Calculated properties

With r²SCAN, we obtain for SiO2 (space group P3121) (α-quartz structure, in compression along [10-10], other stresses relaxed) a relative volume change at 0.8% compressive strain of -0.6 %, a relative volume change at 2% compressive strain of -1.5 %, a relative volume change at 4% compressive strain of -3.1 %, a relative volume change at 6% compressive strain of -4.7 %, a relative volume change at 8% compressive strain of -6.2 % and a relative volume change at 10% compressive strain of -7.7 %.
Calculations on a Ga atom (neighbours O at 1.83, 1.85, 1.88 and 1.90 Å; nearest metal In at 3.02 Å; 4.47 Å from the defect) at an O vacancy (charge +1; the missing O was bonded to 2 In and 2 Ga; nearest metals In at 2.0 Å, Ga at 2.1 Å, Ga at 2.3 Å, In at 2.6 Å and Zn at 2.9 Å) in InGaZnO4 with an amorphous structure with LAK on r²SCAN geometries (remark: a learned potential made the glass; it may ionize in a larger cell; this form is never the stable one in HSE06) yield a s-like net spin within the atom's PAW radius of 0.008 electrons, a spin-up minus spin-down p occupancy of the atom's PAW sphere of 0.008 electrons and a spin-up minus spin-down d occupation in the atom's PAW sphere of 0.002 electrons.